Calculated properties

Calculations on Pnma Ir2Si(001) on Im-3m W(110), fit 2 with r²SCAN+rVV10 yield an interface separation energy of 5.00 J/m2, a d<sub>min</sub> (film–substrate) of 2.42 Å and a work function difference (Ir<sub>2</sub>Si minus W) of 0.0411 eV.
With r²SCAN+rVV10, we obtain for the YNiSb(110)/SiC(110) (F-43m) interface an interface separation energy of 2.62 J/m2, a d<sub>min</sub> (film–substrate) of 1.99 Å and an interface dipole potential of -1.49 eV.
Calculations on P-3m1 PdTe2(0001) on R-3 Ba2BiSbO6(0001) with r²SCAN+rVV10 (remark: this method failed a lab check: work of separation) yield an interface separation energy of 0.342 J/m2.
Calculations on Ca<sub>5</sub>Hg<sub>3</sub> in I4/mcm, tetragonal with DFT (r2SCAN) yield an energy liberated by reaction with solid Al of 0.49 eV per Al atom and a first-step mass gain due to Al uptake of 13.5 %.
Calculations on an AlSb(110)/ScAlN<sub>2</sub>(110) [wurtzite (10-10)] stack with r²SCAN+rVV10 with HSE06 band edges yield a valence-band offset (AlSb minus ScAlN<sub>2</sub>) of 2.43 eV and a conduction-band offset (AlSb minus ScAlN<sub>2</sub>) of -0.221 eV.
With r²SCAN+rVV10 with HSE06 band edges, we obtain for a KAlF<sub>4</sub>(102)/BiNbO<sub>4</sub>(100) stack a valence-band offset (KAlF<sub>4</sub> minus BiNbO<sub>4</sub>) of -2.99 eV and a conduction-band offset (KAlF<sub>4</sub> minus BiNbO<sub>4</sub>) of 2.57 eV.
With r²SCAN+rVV10, we obtain for 1L-ZrS<sub>2</sub>/1L-WSe<sub>2</sub> an E<sub>b</sub> of 15.7 meV/Å^2, an interfacial distance of 3.37 Å and an interface dipole energy of 0.125 eV.
Calculations on a tetragonal ZrO<sub>2</sub>(001)/CaMoO<sub>4</sub>(001) stack with r²SCAN+rVV10 with HSE06 band edges yield a valence-band offset (ZrO<sub>2</sub> minus CaMoO<sub>4</sub>) of 0.115 eV and a conduction-band offset (ZrO<sub>2</sub> minus CaMoO<sub>4</sub>) of 0.987 eV.
Calculations on a ThOSe(001)/WSe<sub>2</sub>(0001) stack with r²SCAN+rVV10 with HSE06 band edges yield a valence-band offset (ThOSe minus WSe<sub>2</sub>) of -1.09 eV and a conduction-band offset (ThOSe minus WSe<sub>2</sub>) of -1.20 eV.
Calculations on the TiN(110)/PdSe<sub>2</sub> monolayer contact with r²SCAN+rVV10 with HSE06 band edges (remark: the sheet didn't stay whole; this method failed a lab check: a barrier's change between two contacts, against spectra) yield a barrier height Φ<sub>Bn</sub> of 0.719 eV and a barrier height Φ<sub>Bp</sub> of 1.53 eV.
Calculations on a CoAsS(120)/CuInS<sub>2</sub>(101) stack with r²SCAN+rVV10 with HSE06 band edges yield a valence-band offset (CoAsS minus CuInS<sub>2</sub>) of -0.198 eV and a conduction-band offset (CoAsS minus CuInS<sub>2</sub>) of 0.398 eV.
With HSE06 + SOC, we obtain for a ZnO/Cd<sub>x</sub>Zn<sub>1−x</sub>O (x = 0.125) heterostructure, coherently strained to (0001)-oriented GaN (remark: this method failed a lab check: barrier for holes) a valence-band offset (ZnO minus Cd<sub>0.125</sub>Zn<sub>0.875</sub>O) of -0.0449 eV.
With r²SCAN+rVV10, we obtain for R-3m RbHoSe2(11-20) on Pnnm InS(010), fit 2 an interface separation energy of 0.556 J/m2, a d<sub>min</sub> (film–substrate) of 2.67 Å and an interface dipole potential of -1.59 eV.
Calculations on a Ta<sub>3</sub>N<sub>5</sub>(001)/YI<sub>3</sub>(0001) stack with r²SCAN+rVV10 with HSE06 band edges yield a valence-band offset (Ta<sub>3</sub>N<sub>5</sub> minus YI<sub>3</sub>) of 2.18 eV and a conduction-band offset (Ta<sub>3</sub>N<sub>5</sub> minus YI<sub>3</sub>) of 1.03 eV.
With r²SCAN+rVV10 with HSE06 band edges, we obtain for a TaTe<sub>4</sub>(100) contact on MgO(100) (remark: this method failed a lab check: a barrier's change between two metals on one substrate) a barrier height Φ<sub>Bn</sub> of 5.19 eV and a barrier height Φ<sub>Bp</sub> of 1.50 eV.
With r²SCAN+rVV10, we obtain for the CaPdF<sub>6</sub>(11-20)/Ba<sub>2</sub>ZrO<sub>4</sub>(001) interface an interface separation energy of 0.783 J/m2, a d<sub>min</sub> (film–substrate) of 2.49 Å and an interface dipole potential of 3.01 eV.
Calculations on P-3m1 BaMg2Bi2(0001) on P4mm BaTiO3(100) with r²SCAN+rVV10 yield an interface separation energy of 1.38 J/m2, a d<sub>min</sub> (film–substrate) of 2.04 Å and an interface dipole potential of -0.446 eV.
With r²SCAN+rVV10 with HSE06 band edges, we obtain for Ibam SiSe2(010) on I-42d CuInSe2(110), fit 2 a valence-band offset (SiSe<sub>2</sub> minus CuInSe<sub>2</sub>) of -1.15 eV and a conduction-band offset (SiSe<sub>2</sub> minus CuInSe<sub>2</sub>) of 0.761 eV.
Calculations on lithium azide (LiN<sub>3</sub>) in C2/m, monoclinic with r²SCAN+rVV10 yield an E<sub>f</sub> of -0.21 eV/atom. Measurements on LiN3 (C2/m) find a formation enthalpy of 10.8 kJ/mol (298 K).
Calculations on TiN(001) on HfC(110) (rock salt structure) with r²SCAN+rVV10 yield a work of interfacial separation per unit area of 2.93 J/m2, a work of adhesion (capped at twice the metal surface energy) of 2.93 J/m2, a wetting angle of 50.0 degrees and a film–substrate separation of 2.05 Å.
With r²SCAN+rVV10, we obtain for the GeS(001)/Si<sub>2</sub>N<sub>2</sub>O(110) interface an interface separation energy of 0.974 J/m2, a d<sub>min</sub> (film–substrate) of 1.84 Å and an interface dipole potential of -0.869 eV.
Calculations on R-3m NaScO2(0001) on I-42d CuGaSe2(101) with r²SCAN+rVV10 yield an interface separation energy of 0.292 J/m2, a d<sub>min</sub> (film–substrate) of 2.95 Å and an interface dipole potential of -2.14 eV.
Calculations on a Cu(110) contact on FeSi(110) with r²SCAN+rVV10 with HSE06 band edges (remark: this method failed a lab check: a barrier's change between two metals on one substrate) yield a barrier height Φ<sub>Bn</sub> of 0.795 eV and a barrier height Φ<sub>Bp</sub> of 0.660 eV.
With r²SCAN+rVV10 with HSE06 band edges, we obtain for P-3m1 SrMg2N2(10-11) on P42/mnm TiO2(100) a valence-band offset (SrMg<sub>2</sub>N<sub>2</sub> minus TiO<sub>2</sub>) of 2.25 eV and a conduction-band offset (SrMg<sub>2</sub>N<sub>2</sub> minus TiO<sub>2</sub>) of 1.82 eV.
Calculations on Ta<sub>4</sub>GaC<sub>3</sub> in P6<sub>3</sub>/mmc, hexagonal with DFT (r2SCAN) yield an incompressibility of 254 GPa.
With r²SCAN+rVV10, we obtain for monolayer GaS on Zn(10-10) a vacuum level change (sheet-covered minus bare surface) of -0.0863 eV.
Calculations on BaTaO<sub>3</sub> in Pm-3m, cubic with r²SCAN, for its lowest face yield a surface energy of 1.25 J/m2 and a work function of 2.24 eV.
Calculations on NiSi<sub>2</sub> in contact with InP(110) with DFT (r2SCAN) yield an interfacial energy σ of 0.930 J/m2.
Calculations on a Ge<sub>1−x</sub>Sn<sub>x</sub> (x = 0.125)/Si<sub>1−x</sub>Ge<sub>x</sub> (x = 0.6875) heterostructure, coherently strained to (001)-oriented Ge with HSE06 + SOC yield a valence-band offset (Ge<sub>0.875</sub>Sn<sub>0.125</sub> minus Si<sub>0.3125</sub>Ge<sub>0.6875</sub>) of 0.441 eV and a calculated E<sub>g</sub>(Si<sub>0.3125</sub>Ge<sub>0.6875</sub>) of 0.753 eV.
With r²SCAN with HSE06 band edges, we obtain for NiSi in contact with Ga<sub>2</sub>AsP(001) (remark: this method failed a lab check: a barrier's change between two contacts on one III–V crystal; this method failed a lab check: a barrier's change between two nitrides or other such compounds on Si or Ge) a barrier height Φ<sub>Bn</sub> of 1.02 eV and a barrier height Φ<sub>Bp</sub> of 0.786 eV.
Calculations on a HfB<sub>2</sub>(0001) contact on AlN(0001)A with r²SCAN+rVV10 with HSE06 band edges (remark: this method failed a lab check: a barrier's change between two metals on one substrate) yield a barrier height Φ<sub>Bn</sub> of 2.70 eV and a barrier height Φ<sub>Bp</sub> of 2.95 eV.
With r²SCAN+rVV10 with HSE06 band edges, we obtain for monolayer InSe on TiN(100) (remark: this method failed a lab check: a barrier's change between two contacts, against spectra) a barrier height Φ<sub>Bn</sub> of -0.126 eV and a barrier height Φ<sub>Bp</sub> of 2.54 eV.